First-principles data

When RuIr$_5$ in C2/m (-2.4% uniaxial strain along [001]) is calculated with r2SCAN, the density of states within about 0.2 eV of the Fermi level is 0.799 states/eV per atom, the energy relative to the unstrained cell is 16.64 meV/atom and the uniaxial stress, positive in tension is -16.18 GPa.
When Ag$_2$Al$_3$ in P$\bar{3}$m1 is calculated with PBEsol, the density of states within about 0.2 eV of the Fermi level is 0.326 states/eV per atom.